crystal; symmetry; case; theory; remark; work function [eV]
Mg₃PdAu (0 1 0) surface; Cmcm; 7.9-Å-thick slab; DFT (LDA); -; 3.37
ordered RhIn₀.₂Al₀.₈ (1 0 1) surface; P4/mmm; 8.7-Å-thick slab; DFT (PBEsol); -; 3.97
NbPd (1 0 1) surface; P4/mmm; 13.8-Å-thick slab; DFT (LDA); -; 4.95
Ta₂WS₅Se; Cm; two-dimensional structure, 2 layers thick; r²SCAN+rVV10; doubtful; 5.94